Computed values

compound; space group; system; theory; remark; result
SnSiGe2; Pm, monoclinic; Bi substituting for Si (site 1 of 3), 1 in 6; GGA-PBE; doubtful; energy of substitution 0.59 eV
Hf3S5Se; R3, rhombohedral; 2D sheet, 1 layer; DFT-LDA; -; CBM depth below vacuum 5.39 eV